{"formula": "InTe (indium(II) telluride)", "sg": "#10", "xc": "r²SCAN+rVV10", "net magnetic moment μ [Bohr magnetons per atom]": 0.00}
{"formula": "Rb4Sr4BiV3O16", "sg": "P-1", "case": "element: O", "xc": "r²SCAN", "E_f(V_O) at the surface [eV]": 0.24}
{"formula": "CdIn2GeN4", "sg": "Pmn21", "case": "(120) surface", "xc": "r²SCAN", "surface energy γ [J/m^2]": 1.48}
{"formula": "C4Nb3Ta2", "sg": "#12", "xc": "r²SCAN", "B0 [GPa]": 263}
{"formula": "NiTe3(201) surface", "sg": "#10", "case": "ISPIN = 1", "xc": "r²SCAN+rVV10", "E_vac − EF [eV]": 4.91}
{"formula": "Bi2HfMg", "sg": "#164", "xc": "r²SCAN", "formation energy from the elements [eV/atom]": -0.26}
{"formula": "Ga2Mn(1-11) surface", "sg": "#2", "xc": "r²SCAN", "E_vac − EF [eV]": 4.19}
{"formula": "Sc10C5Sb4HF", "sg": "P3m1", "xc": "r²SCAN", "formation energy from the elements [eV/atom]": -0.85}